| Crystal | Case | Functional | Remark | Result |
|---|---|---|---|---|
| gaseous GaCl3(py) | name: trichloro(pyridine)gallium | binary-encounter-Bethe (BEB) theory on G0W0 levels//ωB97X-D3(BJ) | not checked against measurements | total electron ionization cross section at 12 eV 0.675 Å²; total electron ionization cross section at 15 eV 3.85 Å²; total electron ionization cross section at 20 eV 9.48 Å²; total electron ionization cross section at 30 eV 17.4 Å²; total electron ionization cross section at 50 eV 23.8 Å²; total electron ionization cross section at 70 eV 25.2 Å² |
| gaseous MoO2Cl2(py) | name: dichlorodioxo(pyridine)molybdenum | binary-encounter-Bethe (BEB) theory on G0W0 levels//ωB97X-D3(BJ) | not checked against measurements | total electron ionization cross section at 12 eV 0.682 Å²; total electron ionization cross section at 15 eV 3.59 Å²; total electron ionization cross section at 20 eV 9.44 Å²; total electron ionization cross section at 30 eV 17.9 Å²; total electron ionization cross section at 50 eV 25.2 Å²; total electron ionization cross section at 70 eV 27.0 Å² |
| gaseous BHMeCl | name: chloro(methyl)borane | binary-encounter-Bethe (BEB) theory on G0W0 levels//ωB97X-D3(BJ) | not checked against measurements | total electron ionization cross section at 12 eV 0.0763 Å²; total electron ionization cross section at 15 eV 0.877 Å²; total electron ionization cross section at 20 eV 3.03 Å²; total electron ionization cross section at 30 eV 6.05 Å²; total electron ionization cross section at 50 eV 8.40 Å²; total electron ionization cross section at 70 eV 8.80 Å² |
| gaseous SiH3(vinyl) | name: vinylsilane | binary-encounter-Bethe (BEB) theory on G0W0 levels//ωB97X-D3(BJ) | not checked against measurements | total electron ionization cross section at 12 eV 0.220 Å²; total electron ionization cross section at 15 eV 1.42 Å²; total electron ionization cross section at 20 eV 3.76 Å²; total electron ionization cross section at 30 eV 7.07 Å²; total electron ionization cross section at 50 eV 9.38 Å²; total electron ionization cross section at 70 eV 9.67 Å² |
| gaseous ScFCl2 | name: dichlorofluoroscandium | binary-encounter-Bethe (BEB) theory on G0W0 levels//ωB97X-D3(BJ) | not checked against measurements | total electron ionization cross section at 12 eV 0.00428 Å²; total electron ionization cross section at 15 eV 1.39 Å²; total electron ionization cross section at 20 eV 4.12 Å²; total electron ionization cross section at 30 eV 7.66 Å²; total electron ionization cross section at 50 eV 10.5 Å²; total electron ionization cross section at 70 eV 11.2 Å² |
| gaseous Ta(NEt)F3 | name: (ethylimido)trifluorotantalum | binary-encounter-Bethe (BEB) theory on G0W0 levels//ωB97X-D3(BJ) | not checked against measurements | total electron ionization cross section at 12 eV 0.369 Å²; total electron ionization cross section at 15 eV 1.21 Å²; total electron ionization cross section at 20 eV 4.12 Å²; total electron ionization cross section at 30 eV 8.91 Å²; total electron ionization cross section at 50 eV 13.4 Å²; total electron ionization cross section at 70 eV 14.9 Å² |
| gaseous GaBr3(CO) | name: tribromo(carbonyl)gallium | binary-encounter-Bethe (BEB) theory on G0W0 levels//ωB97X-D3(BJ) | not checked against measurements | total electron ionization cross section at 12 eV 0.795 Å²; total electron ionization cross section at 15 eV 3.64 Å²; total electron ionization cross section at 20 eV 7.88 Å²; total electron ionization cross section at 30 eV 13.3 Å²; total electron ionization cross section at 50 eV 17.3 Å²; total electron ionization cross section at 70 eV 17.8 Å² |
| gaseous GeH3(OSiMe3) | name: (trimethylsiloxy)germane | binary-encounter-Bethe (BEB) theory on G0W0 levels//ωB97X-D3(BJ) | not checked against measurements | total electron ionization cross section at 12 eV 0.367 Å²; total electron ionization cross section at 15 eV 2.25 Å²; total electron ionization cross section at 20 eV 6.84 Å²; total electron ionization cross section at 30 eV 13.2 Å²; total electron ionization cross section at 50 eV 18.1 Å²; total electron ionization cross section at 70 eV 19.0 Å² |
| gaseous Nb(O)H(OiPr)2 | name: hydridodiisopropoxooxoniobium | binary-encounter-Bethe (BEB) theory on Hartree-Fock orbitals with an ωB97M-V threshold | not checked against measurements | total electron ionization cross section at 12 eV 0.156 Å²; total electron ionization cross section at 15 eV 1.52 Å²; total electron ionization cross section at 20 eV 6.31 Å²; total electron ionization cross section at 30 eV 14.0 Å²; total electron ionization cross section at 50 eV 21.0 Å²; total electron ionization cross section at 70 eV 23.1 Å² |
| gaseous TaCl4(OSiH3) | name: tetrachloro(siloxo)tantalum | binary-encounter-Bethe (BEB) theory on G0W0 levels//ωB97X-D3(BJ) | not checked against measurements | total electron ionization cross section at 12 eV 0.280 Å²; total electron ionization cross section at 15 eV 3.04 Å²; total electron ionization cross section at 20 eV 8.94 Å²; total electron ionization cross section at 30 eV 16.7 Å²; total electron ionization cross section at 50 eV 22.5 Å²; total electron ionization cross section at 70 eV 23.5 Å² |
| gaseous Ni(OAc)2 | name: bis(acetato)nickel | binary-encounter-Bethe (BEB) theory on G0W0 levels//ωB97X-D3(BJ) | not checked against measurements; a ground state's spin is unsure | total electron ionization cross section at 12 eV 0.226 Å²; total electron ionization cross section at 15 eV 1.41 Å²; total electron ionization cross section at 20 eV 4.65 Å²; total electron ionization cross section at 30 eV 10.1 Å²; total electron ionization cross section at 50 eV 15.6 Å²; total electron ionization cross section at 70 eV 17.6 Å² |
| gaseous AcOtBu | name: tert-butyl acetate | binary-encounter-Bethe (BEB) theory on G0W0 levels//ωB97X-D3(BJ) | not checked against measurements | total electron ionization cross section at 12 eV 0.210 Å²; total electron ionization cross section at 15 eV 1.53 Å²; total electron ionization cross section at 20 eV 5.63 Å²; total electron ionization cross section at 30 eV 12.0 Å²; total electron ionization cross section at 50 eV 17.7 Å²; total electron ionization cross section at 70 eV 19.1 Å² |
| gaseous IrF3(NH2) | name: amidotrifluoroiridium | binary-encounter-Bethe (BEB) theory on G0W0 levels//ωB97X-D3(BJ) | not checked against measurements | total electron ionization cross section at 12 eV 0.126 Å²; total electron ionization cross section at 15 eV 0.801 Å²; total electron ionization cross section at 20 eV 2.86 Å²; total electron ionization cross section at 30 eV 6.42 Å²; total electron ionization cross section at 50 eV 9.92 Å²; total electron ionization cross section at 70 eV 11.2 Å² |
| gaseous Si(OH)2(OMe)2 | name: dihydroxydimethoxysilane | binary-encounter-Bethe (BEB) theory on G0W0 levels//ωB97X-D3(BJ) | not checked against measurements | total electron ionization cross section at 12 eV 0.126 Å²; total electron ionization cross section at 15 eV 1.27 Å²; total electron ionization cross section at 20 eV 4.33 Å²; total electron ionization cross section at 30 eV 9.41 Å²; total electron ionization cross section at 50 eV 14.2 Å²; total electron ionization cross section at 70 eV 15.7 Å² |
| gaseous SiCl3(OSiH3) | name: trichloro(siloxy)silane | binary-encounter-Bethe (BEB) theory on Hartree-Fock orbitals with an ωB97M-V threshold | not checked against measurements | total electron ionization cross section at 12 eV 0.0664 Å²; total electron ionization cross section at 15 eV 1.41 Å² |
| gaseous TiCl4(AsH3) | name: (arsine)tetrachlorotitanium | binary-encounter-Bethe (BEB) theory on G0W0 levels//ωB97X-D3(BJ) | not checked against measurements | total electron ionization cross section at 12 eV 0.487 Å²; total electron ionization cross section at 15 eV 3.50 Å²; total electron ionization cross section at 20 eV 9.29 Å²; total electron ionization cross section at 30 eV 16.5 Å²; total electron ionization cross section at 50 eV 21.8 Å²; total electron ionization cross section at 70 eV 22.5 Å² |
| gaseous Si(nPr)Cl3 | name: trichloro(propyl)silane | binary-encounter-Bethe (BEB) theory on G0W0 levels//ωB97X-D3(BJ) | not checked against measurements | total electron ionization cross section at 12 eV 0.0949 Å²; total electron ionization cross section at 15 eV 2.28 Å²; total electron ionization cross section at 20 eV 7.47 Å²; total electron ionization cross section at 30 eV 14.7 Å²; total electron ionization cross section at 50 eV 20.4 Å²; total electron ionization cross section at 70 eV 21.4 Å² |
| gaseous NEt | name: ethylnitrene | binary-encounter-Bethe (BEB) theory on G0W0 levels//ωB97X-D3(BJ) | not checked against measurements | total electron ionization cross section at 12 eV 0.0885 Å²; total electron ionization cross section at 15 eV 0.617 Å²; total electron ionization cross section at 20 eV 2.21 Å²; total electron ionization cross section at 30 eV 4.73 Å²; total electron ionization cross section at 50 eV 6.93 Å²; total electron ionization cross section at 70 eV 7.47 Å² |
| gaseous YCl3(CO) | name: carbonyltrichloroyttrium | binary-encounter-Bethe (BEB) theory on G0W0 levels//ωB97X-D3(BJ) | not checked against measurements | total electron ionization cross section at 12 eV 0.187 Å²; total electron ionization cross section at 15 eV 2.84 Å²; total electron ionization cross section at 20 eV 6.86 Å²; total electron ionization cross section at 30 eV 12.2 Å²; total electron ionization cross section at 50 eV 16.5 Å²; total electron ionization cross section at 70 eV 17.3 Å² |
| gaseous c-C4F6 | name: hexafluorocyclobutene | binary-encounter-Bethe (BEB) theory on G0W0 levels//ωB97X-D3(BJ) | not checked against measurements | total electron ionization cross section at 12 eV 0.0160 Å²; total electron ionization cross section at 15 eV 0.310 Å²; total electron ionization cross section at 20 eV 1.65 Å²; total electron ionization cross section at 30 eV 5.45 Å²; total electron ionization cross section at 50 eV 9.92 Å²; total electron ionization cross section at 70 eV 11.9 Å² |
| gaseous POBr3 | name: tribromooxophosphorus | binary-encounter-Bethe (BEB) theory on G0W0 levels//ωB97X-D3(BJ) | not checked against measurements | total electron ionization cross section at 12 eV 0.282 Å²; total electron ionization cross section at 15 eV 2.47 Å²; total electron ionization cross section at 20 eV 6.39 Å²; total electron ionization cross section at 30 eV 11.5 Å²; total electron ionization cross section at 50 eV 15.5 Å²; total electron ionization cross section at 70 eV 16.1 Å² |
| gaseous C2H2 | name: acetylene | binary-encounter-Bethe (BEB) theory on G0W0 levels//ωB97X-D3(BJ) | not checked against measurements | total electron ionization cross section at 12 eV 0.113 Å²; total electron ionization cross section at 15 eV 0.718 Å²; total electron ionization cross section at 20 eV 1.64 Å²; total electron ionization cross section at 30 eV 3.13 Å²; total electron ionization cross section at 50 eV 4.34 Å²; total electron ionization cross section at 70 eV 4.57 Å² |
| gaseous RuO2Br | name: bromodioxoruthenium | binary-encounter-Bethe (BEB) theory on G0W0 levels//ωB97X-D3(BJ) | not checked against measurements | total electron ionization cross section at 12 eV 0.299 Å²; total electron ionization cross section at 15 eV 1.59 Å²; total electron ionization cross section at 20 eV 4.17 Å²; total electron ionization cross section at 30 eV 7.70 Å²; total electron ionization cross section at 50 eV 10.7 Å²; total electron ionization cross section at 70 eV 11.5 Å² |
| gaseous Si(OMe)3(OAc) | name: (acetato)trimethoxysilane | binary-encounter-Bethe (BEB) theory on G0W0 levels//ωB97X-D3(BJ) | not checked against measurements | total electron ionization cross section at 12 eV 0.274 Å²; total electron ionization cross section at 15 eV 1.98 Å²; total electron ionization cross section at 20 eV 6.73 Å²; total electron ionization cross section at 30 eV 14.6 Å²; total electron ionization cross section at 50 eV 21.9 Å²; total electron ionization cross section at 70 eV 24.1 Å² |
| gaseous FeCl2 | name: iron dichloride | binary-encounter-Bethe (BEB) theory on G0W0 levels//ωB97X-D3(BJ) | not checked against measurements | total electron ionization cross section at 12 eV 0.0692 Å²; total electron ionization cross section at 15 eV 1.48 Å²; total electron ionization cross section at 20 eV 3.92 Å²; total electron ionization cross section at 30 eV 7.06 Å²; total electron ionization cross section at 50 eV 9.58 Å²; total electron ionization cross section at 70 eV 10.1 Å² |
| gaseous CF2ClBr | name: bromochlorodifluoromethane | binary-encounter-Bethe (BEB) theory on G0W0 levels//ωB97X-D3(BJ) | not checked against measurements | total electron ionization cross section at 12 eV 0.0896 Å²; total electron ionization cross section at 15 eV 1.11 Å²; total electron ionization cross section at 20 eV 3.21 Å²; total electron ionization cross section at 30 eV 6.60 Å²; total electron ionization cross section at 50 eV 9.72 Å²; total electron ionization cross section at 70 eV 10.6 Å² |
| gaseous GaCl3(SMe2) | name: trichloro(dimethyl sulfide)gallium | binary-encounter-Bethe (BEB) theory on G0W0 levels//ωB97X-D3(BJ) | not checked against measurements | total electron ionization cross section at 12 eV 0.472 Å²; total electron ionization cross section at 15 eV 3.27 Å²; total electron ionization cross section at 20 eV 8.58 Å²; total electron ionization cross section at 30 eV 15.8 Å²; total electron ionization cross section at 50 eV 21.4 Å²; total electron ionization cross section at 70 eV 22.4 Å² |
| gaseous NiOCl | name: chlorooxonickel | binary-encounter-Bethe (BEB) theory on G0W0 levels//ωB97X-D3(BJ) | not checked against measurements | total electron ionization cross section at 12 eV 0.0842 Å²; total electron ionization cross section at 15 eV 0.941 Å²; total electron ionization cross section at 20 eV 2.57 Å²; total electron ionization cross section at 30 eV 4.86 Å²; total electron ionization cross section at 50 eV 7.04 Å²; total electron ionization cross section at 70 eV 7.76 Å² |
| gaseous InMe(OH)2 | name: dihydroxo(methyl)indium | binary-encounter-Bethe (BEB) theory on G0W0 levels//ωB97X-D3(BJ) | not checked against measurements | total electron ionization cross section at 12 eV 0.300 Å²; total electron ionization cross section at 15 eV 1.39 Å²; total electron ionization cross section at 20 eV 3.75 Å²; total electron ionization cross section at 30 eV 7.16 Å²; total electron ionization cross section at 50 eV 10.5 Å²; total electron ionization cross section at 70 eV 11.5 Å² |
| gaseous FeH(CO)3 | name: tricarbonylhydridoiron | binary-encounter-Bethe (BEB) theory on Hartree-Fock orbitals with an ωB97M-V threshold | not checked against measurements | total electron ionization cross section at 12 eV 0.514 Å²; total electron ionization cross section at 15 eV 1.14 Å²; total electron ionization cross section at 20 eV 2.60 Å² |
| gaseous HfCl4(NMe3) | name: tetrachloro(trimethylamine)hafnium | binary-encounter-Bethe (BEB) theory on G0W0 levels//ωB97X-D3(BJ) | not checked against measurements | total electron ionization cross section at 12 eV 0.371 Å²; total electron ionization cross section at 15 eV 3.83 Å²; total electron ionization cross section at 20 eV 10.7 Å²; total electron ionization cross section at 30 eV 20.1 Å²; total electron ionization cross section at 50 eV 27.5 Å²; total electron ionization cross section at 70 eV 28.9 Å² |